Computed values

[r2SCAN+U] Li2NiSiO4 [Fmm2]: volume per atom = 10.0 Å³ per atom
[DFT (r2SCAN)] monoclinic CsMo2Cl7 [P2_1/m]: volume per atom = 28.6 Å³ per atom
[r2SCAN+rVV10] rhombohedral boron carbide: volume per atom = 7.3 Å³ per atom
[DFT (r2SCAN)] Fe4NiAl8 [R-3m]: volume per atom = 14.8 Å³ per atom
[DFT (PBE)] orthorhombic CrMnAs2 [Pmn2_1]: volume per atom = 14.8 Å³ per atom
[DFT (r2SCAN)] rhombohedral Fe3MoO6 [R3]: volume per atom = 10.4 Å³ per atom
[r2SCAN+U] MnIrO3 [R-3]: volume per atom = 11.1 Å³ per atom
[DFT (r2SCAN)] monoclinic CsPbBiF6 [C2/m]: volume per atom = 18.7 Å³ per atom
[DFT (r2SCAN)] tetragonal Mn2Fe2Co [P4/nmm]: volume per atom = 12.2 Å³ per atom
[r2SCAN+rVV10] orthorhombic CaRu4P4 [Cmmm]: volume per atom = 16.7 Å³ per atom
[DFT (r2SCAN)] inverse trirutile Mn2TeO6 [P4_2/mnm]: volume per atom = 10.8 Å³ per atom
[DFT (PBEsol)] tetragonal KVO2 [I-42d]: volume per atom = 15.2 Å³ per atom